{"compound": "a single W adatom on two layers of pseudomorphic Mo on Ta(110)", "method": "r²SCAN+rVV10", "remark": "not checked against measurements; the added element's arrangement is assumed", "hopping barrier along the easiest diffusion direction [eV]": 0.817}
{"compound": "alpha-Al2O3", "space_group": "R-3c", "system": "interstitial Co, charge +2, spin 3/2, about Ci symmetry, nucleus: Al with 6 O at 1.83 to 2.03 Å, 3.7 Å from the atom with the most spin, mean of 2 alike", "method": "DD-PBE0 on HSE06 geometries", "²⁷Al nuclear quadrupole coupling constant (NQCC) [MHz]": 2.71, "Voronoi spin population of the atom [electrons]": 0.002}